Relaxed structures from a DFT study of these cases:
- MoO2Cl2 adsorbed on a full inhibitor layer of 2,2,6,6-tetramethyl-3,5-heptanedione (enol) (bound by Hthd → C11H19O2* + ½ H2; 1.7 per nm²) on bare TiN(100)
- the reaction MoO2Cl2 → MoO2Cl* + Cl* at a full inhibitor layer of 2,2,6,6-tetramethyl-3,5-heptanedione (enol) (bound by Hthd → C11H19O2* + ½ H2; 1.7 per nm²) on bare TiN(100)
- the reaction MoO2Cl2 → MoO2Cl2* (between the inhibitors) at a full inhibitor layer of 2,2,6,6-tetramethyl-3,5-heptanedione (enol) (bound by Hthd → C11H19O2* + ½ H2; 1.7 per nm²) on bare TiN(100)
- MoO2Cl2 adsorbed on a full inhibitor layer of 2,2,6,6-tetramethyl-3,5-heptanedione (enol) (bound by Hthd → C11H19O2* + ½ H2; 1.7 per nm²), less one molecule per cell, on bare TiN(100)

They can include metastable forms and reference structures, such as a clean host or a free molecule. Learned potentials proposed many of the starting structures, and made any amorphous part.

A slab (C33Cl2H57MoN80O8Ti80), relaxed in r2SCAN+rVV10 with the first 80 atoms held:
261
Lattice="13.3585 0 0 0 13.3585 0 0 0 25" pbc="T T F"
N 0 0 6
N 6.679 0 6
Ti 4.676 0.668 6
Ti 11.355 0.668 6
N 2.672 1.336 6
N 9.351 1.336 6
Ti 0.668 2.004 6
Ti 7.347 2.004 6
N 5.343 2.672 6
N 12.023 2.672 6
Ti 3.34 3.34 6
Ti 10.019 3.34 6
N 1.336 4.008 6
N 8.015 4.008 6
Ti 6.011 4.676 6
Ti 12.691 4.676 6
N 4.008 5.343 6
N 10.687 5.343 6
Ti 2.004 6.011 6
Ti 8.683 6.011 6
N 0 6.679 6
N 6.679 6.679 6
Ti 4.676 7.347 6
Ti 11.355 7.347 6
N 2.672 8.015 6
N 9.351 8.015 6
Ti 0.668 8.683 6
Ti 7.347 8.683 6
N 5.343 9.351 6
N 12.023 9.351 6
Ti 3.34 10.019 6
Ti 10.019 10.019 6
N 1.336 10.687 6
N 8.015 10.687 6
Ti 6.011 11.355 6
Ti 12.691 11.355 6
N 4.008 12.023 6
N 10.687 12.023 6
Ti 2.004 12.691 6
Ti 8.683 12.691 6
Ti 0 0 8.112
Ti 6.679 0 8.112
N 4.676 0.668 8.112
N 11.355 0.668 8.112
Ti 2.672 1.336 8.112
Ti 9.351 1.336 8.112
N 0.668 2.004 8.112
N 7.347 2.004 8.112
Ti 5.343 2.672 8.112
Ti 12.023 2.672 8.112
N 3.34 3.34 8.112
N 10.019 3.34 8.112
Ti 1.336 4.008 8.112
Ti 8.015 4.008 8.112
N 6.011 4.676 8.112
N 12.691 4.676 8.112
Ti 4.008 5.343 8.112
Ti 10.687 5.343 8.112
N 2.004 6.011 8.112
N 8.683 6.011 8.112
Ti 0 6.679 8.112
Ti 6.679 6.679 8.112
N 4.676 7.347 8.112
N 11.355 7.347 8.112
Ti 2.672 8.015 8.112
Ti 9.351 8.015 8.112
N 0.668 8.683 8.112
N 7.347 8.683 8.112
Ti 5.343 9.351 8.112
Ti 12.023 9.351 8.112
N 3.34 10.019 8.112
N 10.019 10.019 8.112
Ti 1.336 10.687 8.112
Ti 8.015 10.687 8.112
N 6.011 11.355 8.112
N 12.691 11.355 8.112
Ti 4.008 12.023 8.112
Ti 10.687 12.023 8.112
N 2.004 12.691 8.112
N 8.683 12.691 8.112
Ti 4.706 0.673 10.224
Ti 11.382 0.671 10.225
N 2.673 1.339 10.241
N 9.35 1.331 10.243
Ti 0.639 1.998 10.223
Ti 7.319 1.996 10.222
Ti 3.357 3.335 10.23
Ti 10.039 3.324 10.214
N 1.338 4.005 10.245
N 8.02 4.004 10.237
Ti 6.005 4.661 10.21
Ti 12.688 4.676 10.236
N 4.001 5.344 10.24
N 10.687 5.346 10.241
Ti 1.985 6.024 10.222
Ti 8.685 6.019 10.223
N 6.681 6.679 10.237
Ti 4.681 7.342 10.221
Ti 11.382 7.358 10.224
N 2.667 8.015 10.246
N 9.355 8.017 10.244
Ti 0.641 8.673 10.227
Ti 7.337 8.698 10.225
N 5.342 9.355 10.249
Ti 3.344 10.011 10.226
Ti 10.038 10.008 10.225
N 1.337 10.683 10.243
N 8.021 10.689 10.246
Ti 6.017 11.368 10.224
Ti 12.693 11.353 10.237
N 4.005 12.026 10.241
N 10.684 12.025 10.248
Ti 1.987 12.704 10.214
Ti 8.662 12.696 10.238
N 6.681 -0.001 10.268
N 5.341 2.672 10.258
N 12.022 2.674 10.262
N 0 6.675 10.266
N 12.023 9.355 10.269
N 0.001 13.354 10.261
Ti 2.681 1.341 12.227
Ti 9.344 1.331 12.231
Ti 1.33 4.016 12.237
Ti 8.011 4.021 12.214
Ti 4.017 5.338 12.238
Ti 10.686 5.339 12.229
Ti 6.683 6.691 12.229
Ti 2.679 8.015 12.239
Ti 9.345 8.016 12.232
Ti 1.338 10.689 12.233
Ti 8.001 10.697 12.246
Ti 4.014 12.008 12.223
Ti 10.694 12.011 12.241
N 4.653 0.66 12.32
N 11.335 0.65 12.315
N 0.69 2.018 12.312
N 7.37 2.02 12.316
N 10.002 3.348 12.328
N 6.024 4.694 12.32
N 12.686 4.673 12.342
N 2.022 6.008 12.35
N 11.331 7.335 12.32
N 0.69 8.692 12.326
Ti 5.336 9.336 12.265
N 12.693 11.352 12.347
N 2.024 12.683 12.322
Ti 0.006 0.005 12.413
Ti 6.671 0.015 12.437
Ti 5.344 2.674 12.41
Ti 12.021 2.661 12.417
N 3.324 3.347 12.358
N 8.682 6.012 12.391
Ti 0 6.685 12.43
N 4.678 7.341 12.361
N 7.346 8.683 12.384
Ti 12.026 9.341 12.437
N 3.337 10.02 12.378
N 10.001 10.02 12.353
N 6.003 11.344 12.35
N 8.695 12.686 12.371
O 0.083 0.131 14.351
O 6.597 0.123 14.396
O 11.976 2.508 14.357
O 5.409 2.679 14.354
O 13.343 6.731 14.378
O 12.024 9.245 14.393
H 2.757 0.464 14.6
H 9.325 2.371 14.572
H 5.47 5.191 14.654
H 1.764 11.669 14.741
H 1.595 4.859 14.778
H 10.353 11.08 14.796
H 10.396 4.42 14.855
H 6.515 11.057 14.908
H 3.835 4.649 15.091
H 8.201 11.524 15.194
H 0.101 4.146 15.408
H 11.882 11.733 15.407
C 4.799 4.981 15.49
Cl 4.803 8.767 15.454
C 6.492 0.292 15.649
C 0.239 0.445 15.573
H 9.579 0.959 15.629
C 9.434 2.043 15.611
C 11.841 2.184 15.58
C 5.64 2.635 15.601
C 13.277 6.88 15.637
C 11.975 9.013 15.641
C 2.645 0.671 15.671
C 1.03 4.639 15.691
H 2.558 6.91 15.68
C 7.251 11.281 15.68
C 10.934 11.281 15.702
H 2.489 1.744 15.811
H 9.287 9.061 15.829
C 1.641 11.739 15.825
C 10.505 4.278 15.934
H 7.438 4.613 16.015
H 4.649 5.898 16.05
H 8.503 2.27 16.129
H 0.779 11.132 16.11
H 3.582 0.396 16.155
C 12.72 1.314 16.236
C 1.471 13.207 16.24
C 6.1 1.492 16.25
C 10.62 2.783 16.26
H 1.62 3.95 16.297
H 11.382 4.837 16.259
C 12.573 7.912 16.261
H 7.384 10.397 16.296
H 2.523 11.306 16.3
H 10.383 11.997 16.312
C 5.414 3.918 16.397
H 9.63 4.706 16.426
C 0.78 5.934 16.468
C 11.154 9.986 16.488
H 4.726 11.708 16.534
C 6.778 12.448 16.543
C 2.101 6.694 16.648
C 9.816 9.277 16.761
C 6.785 4.425 16.872
H 2.799 6.097 17.236
H 1.937 7.637 17.171
C 5.468 12.073 17.248
H 8.768 13.086 17.192
H 12.724 1.313 17.314
H 6.157 1.534 17.328
H 3.546 3.256 17.303
H 12.525 7.882 17.337
H 9.978 8.336 17.29
H 6.658 5.356 17.427
H 9.172 9.903 17.38
H 7.275 3.699 17.525
C 4.511 3.664 17.611
C 7.821 12.764 17.624
H 12.834 10.687 17.705
C 10.593 2.563 17.77
H 12.569 5.207 17.823
Mo 5.152 8.502 17.767
C 11.817 10.315 17.832
H 5.043 12.924 17.785
C 1.462 13.329 17.761
C 0.218 5.622 17.859
H 10.593 1.5 18.02
H 5.667 11.29 17.977
H 1.454 1.016 18.08
H 4.348 4.604 18.139
H 9.685 3.003 18.187
O 4.99 6.868 18.215
O 6.649 9.169 18.236
H 7.997 11.863 18.217
H 0.596 12.827 18.2
H 2.359 12.859 18.168
H 7.479 0.187 18.306
H 4.963 2.961 18.313
H 11.449 3.032 18.261
H 0.869 4.891 18.345
H 11.231 11.086 18.338
H 0.202 6.507 18.496
H 11.853 9.451 18.495
Cl 3.349 9.684 18.608

A slab (C33Cl2H57MoN80O8Ti80), relaxed in r2SCAN+rVV10 with the first 80 atoms held:
261
Lattice="13.3585 0 0 0 13.3585 0 0 0 25" pbc="T T F"
N 0 0 6
N 6.679 0 6
Ti 4.676 0.668 6
Ti 11.355 0.668 6
N 2.672 1.336 6
N 9.351 1.336 6
Ti 0.668 2.004 6
Ti 7.347 2.004 6
N 5.343 2.672 6
N 12.023 2.672 6
Ti 3.34 3.34 6
Ti 10.019 3.34 6
N 1.336 4.008 6
N 8.015 4.008 6
Ti 6.011 4.676 6
Ti 12.691 4.676 6
N 4.008 5.343 6
N 10.687 5.343 6
Ti 2.004 6.011 6
Ti 8.683 6.011 6
N 0 6.679 6
N 6.679 6.679 6
Ti 4.676 7.347 6
Ti 11.355 7.347 6
N 2.672 8.015 6
N 9.351 8.015 6
Ti 0.668 8.683 6
Ti 7.347 8.683 6
N 5.343 9.351 6
N 12.023 9.351 6
Ti 3.34 10.019 6
Ti 10.019 10.019 6
N 1.336 10.687 6
N 8.015 10.687 6
Ti 6.011 11.355 6
Ti 12.691 11.355 6
N 4.008 12.023 6
N 10.687 12.023 6
Ti 2.004 12.691 6
Ti 8.683 12.691 6
Ti 0 0 8.112
Ti 6.679 0 8.112
N 4.676 0.668 8.112
N 11.355 0.668 8.112
Ti 2.672 1.336 8.112
Ti 9.351 1.336 8.112
N 0.668 2.004 8.112
N 7.347 2.004 8.112
Ti 5.343 2.672 8.112
Ti 12.023 2.672 8.112
N 3.34 3.34 8.112
N 10.019 3.34 8.112
Ti 1.336 4.008 8.112
Ti 8.015 4.008 8.112
N 6.011 4.676 8.112
N 12.691 4.676 8.112
Ti 4.008 5.343 8.112
Ti 10.687 5.343 8.112
N 2.004 6.011 8.112
N 8.683 6.011 8.112
Ti 0 6.679 8.112
Ti 6.679 6.679 8.112
N 4.676 7.347 8.112
N 11.355 7.347 8.112
Ti 2.672 8.015 8.112
Ti 9.351 8.015 8.112
N 0.668 8.683 8.112
N 7.347 8.683 8.112
Ti 5.343 9.351 8.112
Ti 12.023 9.351 8.112
N 3.34 10.019 8.112
N 10.019 10.019 8.112
Ti 1.336 10.687 8.112
Ti 8.015 10.687 8.112
N 6.011 11.355 8.112
N 12.691 11.355 8.112
Ti 4.008 12.023 8.112
Ti 10.687 12.023 8.112
N 2.004 12.691 8.112
N 8.683 12.691 8.112
Ti 4.707 0.674 10.226
Ti 11.384 0.672 10.226
N 2.672 1.339 10.241
N 9.35 1.331 10.242
Ti 0.637 1.996 10.225
Ti 7.318 1.995 10.225
Ti 3.359 3.335 10.23
Ti 10.04 3.324 10.214
N 1.339 4.004 10.245
N 8.02 4.004 10.236
Ti 6.004 4.659 10.212
Ti 12.688 4.676 10.237
N 4 5.345 10.239
N 10.687 5.347 10.24
Ti 1.984 6.024 10.223
Ti 8.685 6.019 10.224
N 6.681 6.678 10.238
Ti 4.681 7.342 10.222
Ti 11.384 7.359 10.225
N 2.667 8.015 10.246
N 9.355 8.017 10.244
Ti 0.64 8.673 10.23
Ti 7.338 8.697 10.226
N 5.342 9.355 10.248
Ti 3.344 10.012 10.227
Ti 10.04 10.007 10.226
N 1.337 10.682 10.243
N 8.022 10.688 10.246
Ti 6.017 11.37 10.225
Ti 12.693 11.353 10.239
N 4.004 12.027 10.241
N 10.683 12.025 10.248
Ti 1.985 12.703 10.214
Ti 8.66 12.696 10.238
N 6.681 -0.001 10.267
N 5.341 2.672 10.258
N 12.023 2.675 10.261
N 0 6.674 10.266
N 12.024 9.355 10.269
N 0 13.353 10.26
Ti 2.681 1.341 12.225
Ti 9.344 1.331 12.23
Ti 1.331 4.015 12.237
Ti 8.011 4.02 12.213
Ti 4.017 5.339 12.237
Ti 10.686 5.34 12.229
Ti 6.683 6.691 12.23
Ti 2.679 8.015 12.24
Ti 9.345 8.016 12.232
Ti 1.338 10.689 12.234
Ti 8.002 10.696 12.245
Ti 4.014 12.009 12.222
Ti 10.694 12.012 12.24
N 4.652 0.66 12.32
N 11.335 0.65 12.315
N 0.69 2.018 12.313
N 7.37 2.02 12.317
N 10.003 3.348 12.326
N 6.023 4.694 12.321
N 12.686 4.673 12.343
N 2.022 6.008 12.349
N 11.331 7.335 12.321
N 0.69 8.692 12.327
Ti 5.336 9.337 12.263
N 6.003 11.344 12.35
N 12.693 11.351 12.349
N 2.024 12.684 12.322
Ti 0.006 0.006 12.416
Ti 6.67 0.015 12.438
Ti 5.344 2.674 12.411
Ti 12.021 2.662 12.417
N 3.324 3.347 12.358
N 8.682 6.012 12.391
Ti 0.001 6.683 12.43
N 4.677 7.342 12.361
N 7.347 8.683 12.383
Ti 12.027 9.34 12.441
N 3.337 10.021 12.379
N 10.001 10.02 12.353
N 8.696 12.685 12.371
O 0.083 0.133 14.352
O 6.593 0.119 14.398
O 11.975 2.508 14.357
O 5.408 2.675 14.355
O 13.346 6.725 14.379
O 12.024 9.24 14.398
H 2.761 0.476 14.645
H 9.316 2.333 14.556
H 5.452 5.189 14.658
H 1.778 11.682 14.736
H 10.317 4.388 14.832
H 1.617 4.869 14.776
H 10.349 11.068 14.81
H 6.506 11.043 14.91
H 3.822 4.63 15.089
H 8.189 11.526 15.184
H 0.107 4.142 15.349
H 11.876 11.726 15.419
C 4.781 4.971 15.493
Cl 4.817 8.726 15.453
C 0.226 0.438 15.577
H 9.575 0.929 15.622
C 9.422 2.011 15.598
C 11.828 2.176 15.576
C 5.626 2.627 15.604
C 13.274 6.867 15.638
C 11.977 9.003 15.645
C 6.479 0.284 15.651
C 2.631 0.66 15.718
C 1.029 4.628 15.668
C 7.245 11.275 15.677
C 10.931 11.269 15.716
H 2.551 6.918 15.758
H 9.287 9.049 15.845
C 1.625 11.729 15.818
H 2.476 1.73 15.877
C 10.47 4.259 15.907
H 7.427 4.592 15.995
H 8.485 2.234 16.107
H 4.62 5.886 16.054
H 0.754 11.119 16.065
H 3.56 0.373 16.211
C 12.703 1.305 16.237
C 10.597 2.768 16.246
H 11.36 4.822 16.187
C 6.078 1.48 16.253
H 1.602 3.923 16.273
C 12.573 7.9 16.263
H 7.391 10.391 16.294
H 2.492 11.285 16.31
H 10.378 11.981 16.329
C 1.447 13.189 16.254
C 5.403 3.911 16.398
H 9.616 4.695 16.428
C 0.759 5.904 16.469
C 11.157 9.973 16.497
H 4.72 11.682 16.535
C 6.767 12.437 16.543
C 2.074 6.658 16.706
C 9.82 9.264 16.775
C 6.778 4.421 16.859
C 5.46 12.054 17.247
H 8.753 13.085 17.193
H 12.695 1.297 17.315
H 6.127 1.518 17.332
H 3.537 3.267 17.322
H 2.763 6.037 17.28
H 1.898 7.578 17.265
H 12.523 7.867 17.34
H 9.985 8.322 17.302
H 6.658 5.362 17.398
H 9.178 9.888 17.397
H 7.269 3.703 17.52
C 4.51 3.662 17.621
C 7.808 12.757 17.625
H 12.848 10.658 17.708
C 10.566 2.556 17.757
H 12.525 5.119 17.762
C 0.162 5.555 17.836
Mo 5.15 8.487 17.767
C 11.826 10.299 17.838
H 5.029 12.9 17.787
C 1.415 13.288 17.777
H 10.569 1.495 18.014
H 5.666 11.273 17.976
H 1.408 0.969 18.112
H 9.654 2.994 18.168
H 11.417 3.032 18.249
H 4.363 4.601 18.155
O 4.979 6.856 18.222
O 6.646 9.157 18.235
H 7.99 11.855 18.214
H 0.539 12.785 18.194
H 2.303 12.806 18.191
H 7.462 0.176 18.308
H 4.961 2.951 18.315
H 0.813 4.829 18.329
H 11.251 11.079 18.344
H 0.107 6.427 18.489
H 11.855 9.437 18.504
Cl 3.341 9.673 18.59

A slab (C33Cl2H57MoN80O8Ti80, net moment 1 μB), relaxed in r2SCAN+rVV10 with the first 80 atoms held:
261
Lattice="13.3585 0 0 0 13.3585 0 0 0 25" pbc="T T F"
N 0 0 6
N 6.679 0 6
Ti 4.676 0.668 6
Ti 11.355 0.668 6
N 2.672 1.336 6
N 9.351 1.336 6
Ti 0.668 2.004 6
Ti 7.347 2.004 6
N 5.343 2.672 6
N 12.023 2.672 6
Ti 3.34 3.34 6
Ti 10.019 3.34 6
N 1.336 4.008 6
N 8.015 4.008 6
Ti 6.011 4.676 6
Ti 12.691 4.676 6
N 4.008 5.343 6
N 10.687 5.343 6
Ti 2.004 6.011 6
Ti 8.683 6.011 6
N 0 6.679 6
N 6.679 6.679 6
Ti 4.676 7.347 6
Ti 11.355 7.347 6
N 2.672 8.015 6
N 9.351 8.015 6
Ti 0.668 8.683 6
Ti 7.347 8.683 6
N 5.343 9.351 6
N 12.023 9.351 6
Ti 3.34 10.019 6
Ti 10.019 10.019 6
N 1.336 10.687 6
N 8.015 10.687 6
Ti 6.011 11.355 6
Ti 12.691 11.355 6
N 4.008 12.023 6
N 10.687 12.023 6
Ti 2.004 12.691 6
Ti 8.683 12.691 6
Ti 0 0 8.112
Ti 6.679 0 8.112
N 4.676 0.668 8.112
N 11.355 0.668 8.112
Ti 2.672 1.336 8.112
Ti 9.351 1.336 8.112
N 0.668 2.004 8.112
N 7.347 2.004 8.112
Ti 5.343 2.672 8.112
Ti 12.023 2.672 8.112
N 3.34 3.34 8.112
N 10.019 3.34 8.112
Ti 1.336 4.008 8.112
Ti 8.015 4.008 8.112
N 6.011 4.676 8.112
N 12.691 4.676 8.112
Ti 4.008 5.343 8.112
Ti 10.687 5.343 8.112
N 2.004 6.011 8.112
N 8.683 6.011 8.112
Ti 0 6.679 8.112
Ti 6.679 6.679 8.112
N 4.676 7.347 8.112
N 11.355 7.347 8.112
Ti 2.672 8.015 8.112
Ti 9.351 8.015 8.112
N 0.668 8.683 8.112
N 7.347 8.683 8.112
Ti 5.343 9.351 8.112
Ti 12.023 9.351 8.112
N 3.34 10.019 8.112
N 10.019 10.019 8.112
Ti 1.336 10.687 8.112
Ti 8.015 10.687 8.112
N 6.011 11.355 8.112
N 12.691 11.355 8.112
Ti 4.008 12.023 8.112
Ti 10.687 12.023 8.112
N 2.004 12.691 8.112
N 8.683 12.691 8.112
Ti 4.707 0.672 10.223
Ti 11.383 0.671 10.224
N 2.673 1.339 10.24
N 9.35 1.331 10.242
Ti 0.638 1.997 10.223
Ti 7.319 1.996 10.221
Ti 3.357 3.334 10.229
Ti 10.039 3.324 10.213
N 1.338 4.005 10.245
N 8.02 4.004 10.236
Ti 6.004 4.661 10.209
Ti 12.688 4.676 10.235
N 4 5.345 10.239
N 10.687 5.347 10.24
Ti 1.985 6.024 10.222
Ti 8.685 6.02 10.224
N 6.681 6.679 10.238
Ti 4.681 7.344 10.221
Ti 11.383 7.358 10.223
N 2.667 8.015 10.245
N 9.354 8.017 10.244
Ti 0.642 8.673 10.228
Ti 7.334 8.699 10.229
Ti 3.347 10.01 10.227
Ti 10.038 10.008 10.226
N 1.338 10.682 10.243
N 8.021 10.689 10.247
Ti 6.016 11.366 10.227
Ti 12.692 11.353 10.237
N 4.004 12.026 10.241
N 10.683 12.025 10.248
Ti 1.986 12.703 10.213
Ti 8.661 12.695 10.238
N 5.341 2.672 10.257
N 12.022 2.674 10.262
N 0 6.675 10.267
N 5.342 9.355 10.254
N 12.023 9.355 10.27
N 0.001 13.353 10.261
N 6.681 13.357 10.269
Ti 2.681 1.341 12.226
Ti 9.344 1.332 12.23
Ti 1.33 4.016 12.238
Ti 8.011 4.021 12.213
Ti 4.017 5.338 12.238
Ti 10.686 5.34 12.229
Ti 6.683 6.691 12.23
Ti 2.68 8.015 12.241
Ti 9.344 8.017 12.233
Ti 1.337 10.688 12.234
Ti 8.001 10.697 12.249
Ti 4.014 12.008 12.224
Ti 10.694 12.012 12.241
N 4.652 0.66 12.316
N 11.335 0.651 12.313
N 0.69 2.018 12.31
N 7.371 2.021 12.313
N 10.003 3.348 12.325
N 6.024 4.693 12.315
N 12.686 4.673 12.341
N 2.022 6.008 12.348
N 11.331 7.335 12.318
N 0.69 8.692 12.324
Ti 5.333 9.333 12.286
N 12.693 11.352 12.347
N 2.024 12.683 12.318
Ti 0.007 0.005 12.413
Ti 6.671 0.016 12.44
Ti 5.344 2.675 12.409
Ti 12.021 2.662 12.417
N 3.324 3.347 12.355
N 8.682 6.012 12.39
Ti 0.001 6.684 12.432
N 4.677 7.337 12.352
N 7.348 8.683 12.384
Ti 12.027 9.341 12.441
N 3.334 10.021 12.368
N 10.001 10.02 12.352
N 6.003 11.346 12.351
N 8.696 12.687 12.371
O 0.086 0.136 14.346
O 5.405 2.68 14.345
O 6.598 0.143 14.391
O 11.98 2.507 14.353
O 13.343 6.73 14.374
O 12.029 9.242 14.392
H 2.774 0.47 14.591
H 9.335 2.375 14.564
H 5.474 5.198 14.623
H 1.774 11.678 14.718
H 1.603 4.853 14.77
H 10.376 11.089 14.8
H 10.4 4.421 14.856
H 6.549 11.081 14.906
H 3.839 4.651 15.058
H 8.232 11.573 15.175
Cl 4.72 8.91 15.309
H 0.097 4.15 15.383
H 11.909 11.737 15.41
C 4.8 4.993 15.458
C 6.511 0.316 15.646
C 0.25 0.45 15.566
H 9.586 0.958 15.614
C 9.442 2.042 15.602
C 11.848 2.183 15.577
C 5.644 2.651 15.592
C 13.284 6.878 15.634
C 11.989 9.014 15.641
C 2.657 0.676 15.662
C 1.028 4.633 15.677
H 2.565 6.909 15.681
C 7.29 11.315 15.67
C 10.96 11.287 15.705
H 2.502 1.749 15.803
H 9.305 9.071 15.832
C 1.655 11.743 15.804
C 10.509 4.276 15.935
H 7.444 4.622 15.979
H 4.643 5.913 16.011
H 3.592 0.4 16.148
H 8.51 2.267 16.119
H 0.796 11.134 16.09
C 12.732 1.318 16.232
C 6.116 1.516 16.245
C 1.483 13.208 16.227
C 10.625 2.78 16.257
H 1.607 3.936 16.284
H 11.385 4.835 16.262
C 12.587 7.913 16.26
H 7.439 10.434 16.285
H 2.537 11.308 16.274
H 10.411 12.003 16.317
C 5.419 3.939 16.375
H 9.633 4.7 16.427
C 0.783 5.926 16.46
C 11.175 9.99 16.49
H 4.758 11.733 16.533
C 6.811 12.476 16.537
C 2.107 6.68 16.646
C 6.792 4.449 16.84
C 9.835 9.287 16.764
H 2.804 6.075 17.225
H 1.949 7.618 17.181
C 5.501 12.1 17.244
H 8.801 13.112 17.19
H 12.738 1.317 17.311
H 6.182 1.563 17.322
H 3.549 3.293 17.29
H 12.546 7.886 17.337
H 9.993 8.346 17.293
H 6.667 5.389 17.381
H 9.192 9.913 17.382
H 7.28 3.73 17.501
C 4.519 3.694 17.593
Mo 5.208 8.518 17.639
C 7.852 12.794 17.619
H 12.862 10.679 17.707
C 1.477 13.322 17.749
C 10.597 2.555 17.766
H 12.573 5.192 17.815
C 0.221 5.61 17.85
C 11.842 10.315 17.833
H 5.079 12.951 17.782
H 10.6 1.492 18.013
H 5.7 11.316 17.971
H 1.472 1.007 18.075
H 4.367 4.637 18.119
O 5.007 6.879 18.076
O 6.699 9.207 18.113
H 9.687 2.992 18.183
H 8.023 11.891 18.211
H 0.611 12.819 18.185
H 2.373 12.846 18.151
H 7.51 0.216 18.301
H 4.968 2.989 18.294
H 11.45 3.026 18.259
H 0.874 4.881 18.335
H 11.261 11.089 18.339
Cl 3.356 9.707 18.429
H 0.204 6.494 18.488
H 11.872 9.45 18.497
